Computed values

r2SCAN predicts that La₂PtPdP₂ (Amm2, #38) has a lattice parameter a of 8.136 Å, a b lattice parameter of 4.246 Å, a unit-cell parameter c of 7.346 Å, a density of 8.392 g/cm3, a mean distance to the closest neighbouring atom of 2.692 Å and a mean nearest-neighbour (NN) distance of phosphorus for a coordination number of 3 of 2.450 Å. r2SCAN gives Hf substituting for Y (14-fold site) in MgY₄Rh₅ (P4/mmm, #123) (1 in 16) a lattice parameter a of 3.356 Å, a unit-cell parameter c of 16.66 Å, a mean distance between the dopant and its 14 nearest neighbours of 3.039 Å and an atomic volume change ΔΩ/Ω_0 of -0.762 %. r2SCAN+D3(BJ) predicts that MgPbBr4 (P2/m) has a lattice parameter a of 6.286 Å, a b lattice parameter of 4.030 Å and a unit-cell parameter c of 7.356 Å. r2SCAN gives V5Ga3 (I-4m2) a lattice parameter a of 3.669 Å, a unit-cell parameter c of 16.20 Å, a density of 7.065 g/cm3, a mean distance to the closest neighbouring atom of 2.595 Å and a smallest interatomic separation of 2.594 Å. r2SCAN predicts that As substituting for Ge (next to 2 Ge and 2 Si) in SiGe (R3) (1 in 16) has a lattice parameter a of 9.609 Å, a unit-cell parameter c of 5.890 Å, a mean distance between the dopant and its 4 nearest neighbours of 2.480 Å and an atomic volume change ΔΩ/Ω_0 of 0.159 %. HSE06 gives Ir substituting for Si in Si₂CN₄ (Aea2, #41) (25% Ir) a lattice parameter a of 5.631 Å, a b lattice parameter of 14.14 Å, a unit-cell parameter c of 4.902 Å, a mean distance between the dopant and its 4 nearest neighbours of 1.950 Å and an atomic volume change ΔΩ/Ω_0 of 3.557 %. r2SCAN gives Ni substituting for Cr in V5W2Cr (I4/mmm) (1 in 4) a lattice parameter a of 4.265 Å, a unit-cell parameter c of 11.95 Å, a mean distance between the dopant and its 8 nearest neighbours of 2.605 Å and an atomic volume change ΔΩ/Ω_0 of -0.110 %. r2SCAN gives Mn substituting for Ru in TiSi2-type RuAl₂ (1 in 16) a lattice parameter a of 4.692 Å, a b lattice parameter of 7.966 Å, a unit-cell parameter c of 8.796 Å, a mean distance between the dopant and its 10 nearest neighbours of 2.602 Å and an atomic volume change ΔΩ/Ω_0 of -0.330 %. PBEsol predicts that Nb substituting for Co in delafossite PdCoO2 (R-3m) (14.3% Nb) has a lattice parameter a of 2.826 Å, a unit-cell parameter c of 18.07 Å, a mean distance between the dopant and its 6 nearest neighbours of 2.012 Å and an atomic volume change ΔΩ/Ω_0 of 3.345 %. r2SCAN gives Mg₄PdAl (I422, #97) a lattice parameter a of 6.725 Å, a unit-cell parameter c of 5.185 Å, a density of 3.266 g/cm3, a mean distance to the closest neighbouring atom of 2.754 Å and a smallest interatomic separation of 2.592 Å. r2SCAN predicts that Y₃O (R-3c, #167) has a lattice parameter a of 6.199 Å and a unit-cell parameter c of 16.83 Å. r2SCAN gives Mg substituting for In (next to 2 As and 2 P) in In₂Ga₄P₃As₃ (P1, #1) (1 in 4) a lattice parameter a of 3.923 Å, a b lattice parameter of 6.673 Å, a unit-cell parameter c of 10.73 Å, a mean distance between the dopant and its 4 nearest neighbours of 2.515 Å and an atomic volume change ΔΩ/Ω_0 of -1.028 %. PBEsol gives Sr₁₁LuO₂₄ (Amm2, #38) a lattice parameter a of 9.610 Å, a b lattice parameter of 15.58 Å and a unit-cell parameter c of 8.020 Å. r2SCAN predicts that Sn substituting for Al in YScPt₄Al₂ (P-6m2, #187) (1 in 8) has a lattice parameter a of 4.305 Å, a unit-cell parameter c of 8.982 Å, a mean distance between the dopant and its 6 nearest neighbours of 2.684 Å and an atomic volume change ΔΩ/Ω_0 of 1.229 %. PBEsol predicts that Fe₅Co₆Ga (Immm, #71) has a lattice parameter a of 3.971 Å, a b lattice parameter of 5.620 Å, a unit-cell parameter c of 11.92 Å, a density of 8.771 g/cm3, a mean distance to the closest neighbouring atom of 2.414 Å and a smallest interatomic separation of 2.405 Å. r2SCAN gives Ga substituting for Si (site 1 of 4) in ordered Sn₀.₁Si₀.₄Ge₀.₅ (R3m, #160) (1 in 16) a lattice parameter a of 3.990 Å, a unit-cell parameter c of 49.44 Å, a mean distance between the dopant and its 4 nearest neighbours of 2.429 Å and an atomic volume change ΔΩ/Ω_0 of 0.112 %.